Calculated properties

Task: estimate the r2SCAN+SOC result for KCu3SSe (P3m1).
Answer: direction-averaged hole mass m<sub>h</sub> (harmonic mean) 0.606 m_e

Q: What does WC give for BaCaO2 (P63/mmc)?
A: The direction-averaged hole mass m<sub>h</sub> (harmonic mean) is 0.808 m_e.

Task: estimate the PBEsol result for Ga<sub>4</sub>AlAsP<sub>4</sub> (R3m).
Answer: direction-averaged hole mass m<sub>h</sub> (harmonic mean) 0.216 m_e, Hill-averaged shear modulus G<sub>H</sub> 49.35 GPa, isotropic Young's modulus in the Voigt–Reuss–Hill (VRH) scheme 123.3 GPa, C<sub>11</sub> 156.8 GPa and C<sub>12</sub> 49.52 GPa

Task: estimate the rMS-RPBEl result for Cs<sub>3</sub>RbN<sub>6</sub>I<sub>2</sub> (P4) (remark: doubtful).
Answer: direction-averaged hole mass m<sub>h</sub> (harmonic mean) 5.625 m_e

Task: estimate the r2SCAN+D3(BJ)-ATM result for Ba3La4Se9 (R3) (remark: doubtful).
Answer: direction-averaged hole mass m<sub>h</sub> (harmonic mean) 1.871 m_e

Task: estimate the LDA result for Al3AsSb2 (P3m1).
Answer: direction-averaged hole mass m<sub>h</sub> (harmonic mean) 0.177 m_e

Task: estimate the HSE06 result for LiTiNO (Pmmn) (remark: doubtful).
Answer: direction-averaged hole mass m<sub>h</sub> (harmonic mean) 0.366 m_e

Task: estimate the r2SCAN+D3(BJ) result for CdThBr<sub>6</sub> (C2/m).
Answer: direction-averaged hole mass m<sub>h</sub> (harmonic mean) 1.748 m_e

Task: estimate the LDA result for Sc<sub>2</sub>InYN<sub>4</sub> (C2/m).
Answer: direction-averaged hole mass m<sub>h</sub> (harmonic mean) 0.528 m_e

Q: What does PBEsol+SOC give for NaBaAgSnSe<sub>4</sub> (I-4)?
A: The direction-averaged hole mass m<sub>h</sub> (harmonic mean) is 0.899 m_e.

Task: estimate the LDA result for Ba<sub>2</sub>CaPbS<sub>4</sub> (P2/m) (remark: doubtful).
Answer: direction-averaged hole mass m<sub>h</sub> (harmonic mean) 0.552 m_e

Task: estimate the r2SCAN result for KCaScF<sub>6</sub> (P-6) (remark: doubtful).
Answer: direction-averaged hole mass m<sub>h</sub> (harmonic mean) 5.820 m_e

Q: What does r2SCAN give for GaAl<sub>2</sub>P<sub>2</sub>Sb (Imm2)?
A: The direction-averaged hole mass m<sub>h</sub> (harmonic mean) is 0.261 m_e.

Task: estimate the MVS result for LiBa<sub>2</sub>CuP<sub>2</sub> (P-6m2).
Answer: direction-averaged hole mass m<sub>h</sub> (harmonic mean) 0.268 m_e

Task: estimate the r2SCAN result for MnZn<sub>3</sub>Te<sub>4</sub> (P-42m).
Answer: direction-averaged hole mass m<sub>h</sub> (harmonic mean) 0.363 m_e and maximum site-projected spin moment 4.476 Bohr magnetons

Q: What does BEEF-vdW give for SeAs<sub>2</sub>O<sub>6</sub>F<sub>2</sub> (P-3)?
A: The direction-averaged hole mass m<sub>h</sub> (harmonic mean) is 3.994 m_e.

Q: What does HSE06 give for K<sub>4</sub>ZnSb<sub>2</sub> (R-3m) (remark: doubtful)?
A: The direction-averaged hole mass m<sub>h</sub> (harmonic mean) is 1.529 m_e.

Q: What does PBEsol give for KAgCaSeS (P-1)?
A: The direction-averaged hole mass m<sub>h</sub> (harmonic mean) is 2.015 m_e, the Hill-averaged shear modulus G<sub>H</sub> is 8.60 GPa, the isotropic Young's modulus in the Voigt–Reuss–Hill (VRH) scheme is 22.22 GPa, the VRH Poisson's ratio is 0.291 and the longitudinal sound velocity v<sub>l</sub> (polycrystalline) is 2.942 km s⁻¹.

Task: estimate the TASK result for CsPbBiF<sub>6</sub> (P312) (remark: doubtful).
Answer: direction-averaged hole mass m<sub>h</sub> (harmonic mean) 2.835 m_e

Q: What does PBEsol give for MgAuO<sub>2</sub> (C2/m)?
A: The direction-averaged hole mass m<sub>h</sub> (harmonic mean) is 0.552 m_e.

Q: What does PBEsol give for Ag₂CdGeSeS₃ (Cm) (remark: doubtful: the gap is so narrow that the bands may be inverted)?
A: The direction-averaged hole mass m<sub>h</sub> (harmonic mean) is 0.168 m_e.

Task: estimate the r2SCAN result for BaZnOSe (Cmcm).
Answer: direction-averaged hole mass m<sub>h</sub> (harmonic mean) 0.617 m_e

Q: What does TASK give for Mg4ZnO5 (R-3m)?
A: The direction-averaged hole mass m<sub>h</sub> (harmonic mean) is 1.346 m_e.

Task: estimate the OFR2 result for OsP<sub>4</sub> (C222<sub>1</sub>).
Answer: direction-averaged hole mass m<sub>h</sub> (harmonic mean) 0.379 m_e